reaction Sc(MeCp)3* → Sc(cyclo[C(CH2)CHCHCHCH])(MeCp)2* + H* on Sc/Si-terminated ScSi(010) (axes c < a < b)
functional: harmonic transition-state theory on rev-vdW-DF2
remark: this method missed its lab check on barriers
log10 γ at 300 °C, γ = reaction probability per gas-surface collision: 0.0

the reaction HCOOH* → HCO* + OH* on Ru(0001) precovered with 4.9 C2H5 per nm², 1.02 nm² cell
functional: harmonic transition-state theory on rev-vdW-DF2
remark: this method missed its lab check on clean surfaces' barriers; the layer has a lower arrangement that the search missed; the search may have missed a lower arrangement of the layer; any barrier to entering the layer is left out
log10 of the probability of reaction per impinging gas molecule at 300 °C, provided the layer does not block it: -1.3

reaction SiCl₄* → SiCl₃* + Cl* on Si-terminated CoSi₂(111) precovered with 6.3 CH₂CHCH₂ per nm², lateral cell area: 1.12 nm²
functional: harmonic transition-state theory on rev-vdW-DF2
remark: this method missed its lab check on clean surfaces' barriers; the barrier may be too high, as the path starts above the reactants' lowest state; the surface itself rearranges; the layer rearranges into a higher form than its reference, and a lower one may exist; the search may have missed a lower arrangement of the layer; the barrier may be too low, as DFT didn't follow the whole path; may be too fast, as any rise to the separated fragments isn't counted
log10 of the probability of reaction per impinging gas molecule at 300 °C, provided the layer does not block it: -20.4

the reaction HCOOH* → HCOO* + H* on Rh(211) precovered with 5.6 Cl per nm², 1.07 nm² cell
functional: harmonic transition-state theory on r²SCAN+rVV10//rev-vdW-DF2
remark: the same calculation in rev-vdW-DF2 missed its lab check on clean surfaces' barriers; any barrier to entering the layer is left out; the slab's lower magnetic state isn't used
log10 of the probability of reaction per impinging gas molecule at 300 °C, provided the layer does not block it: -0.6

the reaction Mo((CH3)3CN)2(N(CH3)2)2* → Mo((CH3)3CN)2(N(CH3)2)* + N(CH3)2* on Mo(321) precovered with 5.4 CO per nm², 1.67 nm² cell
functional: harmonic transition-state theory on RPBE//rev-vdW-DF2
remark: the barrier may be far too high, as the path may not begin at the reactant's lowest pose; may be too fast, as any rise to the separated fragments isn't counted
log10 of the probability of reaction per impinging gas molecule at 300 °C, provided the layer does not block it: -34.8

MoOCl₄* → MoCl₄* + O* on Si-terminated Mo₃Si(110) with 8.9 Si/nm² preadsorbed, lateral cell area: 1.35 nm²
functional: harmonic transition-state theory on r²SCAN+rVV10//rev-vdW-DF2
remark: the same calculation in rev-vdW-DF2 missed its lab check on clean surfaces' barriers; the surface itself rearranges; only an estimate, as no saddle converged; may be too fast, as any rise to the separated fragments isn't counted
log10 γ at 300 °C, γ = reaction probability per gas-surface collision: 0.0

the reaction SiH4* → SiH3* + H* on Si-terminated tetragonal WSi2(112) precovered with 6.4 Br per nm², 1.24 nm² cell
functional: harmonic transition-state theory on RPBE//rev-vdW-DF2
remark: the layer has a lower arrangement that the search missed; the surface itself rearranges
log10 of the probability of reaction per impinging gas molecule at 300 °C, provided the layer does not block it: -17.5

decomposition of Al(CH₃)₂Cl* to Al(CH₃)Cl* + CH₃* on hfac-covered Al-terminated θ-CuAl₂(001) at 2.2 hfac/nm², 1.83 nm² cell, hfac: hexafluoroacetylacetonate
functional: harmonic transition-state theory on rev-vdW-DF2
remark: this method missed its lab check on clean surfaces' barriers; the layer has a lower arrangement that the search missed; counts from the reactant's rearranged layer; the top may be too high, as its layer is in a higher form than the reactant's; the search may have missed a lower arrangement of the layer; may be too fast, as any rise to the separated fragments isn't counted
log10 of the probability of reaction per impinging gas molecule at 300 °C, provided the layer does not block it: -4.2

reaction Ni(Me-amd)2* → Ni(Me-amd)* + Me-amd* on Ni/Si-terminated NiSi(111) precovered with 7.8 Ni per nm², 1.54 nm² cell, Me-amd: N,N'-dimethylacetamidinate
functional: harmonic transition-state theory on r²SCAN+rVV10//rev-vdW-DF2
remark: the same calculation in rev-vdW-DF2 missed its lab check on clean surfaces' barriers; the saddle has no imaginary mode on a rigid slab; may be too fast, as any rise to the separated fragments isn't counted
log10 γ at 300 °C, γ = reaction probability per gas-surface collision: 0.0

reaction Sc(acac)3* → Sc(CH3C(O)CHC(CH2)O)(acac)2* + H* on Al/Sc-terminated Al3Sc(111) precovered with 10.3 Sc per nm², 2.03 nm² cell, acac: acetylacetonate
functional: harmonic transition-state theory on optB88-vdW//rev-vdW-DF2
remark: the same calculation in rev-vdW-DF2 missed its lab check on clean surfaces' barriers; the surface itself rearranges; may be too fast, as any rise to the separated fragments isn't counted
log10 γ at 300 °C, γ = reaction probability per gas-surface collision: 0.0

decomposition of surface-bound IrCl(CO)₃ to surface-bound Ir(CO)₃ and Cl on Ir(111) with 7.8 coadsorbed Si atoms per nm², lateral cell area: 1.03 nm²
functional: harmonic transition-state theory on r²SCAN+rVV10//rev-vdW-DF2
remark: the same calculation in rev-vdW-DF2 missed its lab check on clean surfaces' barriers; the surface itself rearranges; may be too fast, as any rise to the separated fragments isn't counted
log10 γ at 300 °C, γ = reaction probability per gas-surface collision: 0.0

Si₃H₈* ⟶ SiH₃SiH₂* + SiH₃* on Co/Si-terminated CoSi(100) with a CH₂CHCH₂ areal density of 3.4 per nm², lateral cell area: 1.17 nm²
functional: harmonic transition-state theory on rev-vdW-DF2
remark: this method missed its lab check on clean surfaces' barriers; the barrier may be far too high, as the path may not begin at the reactant's lowest pose; the layer rearranges into a higher form than its reference, and a lower one may exist; a lower path, on which other bonds change too, may exist
log10 of the probability of reaction per impinging gas molecule at 300 °C, provided the layer does not block it: -13.8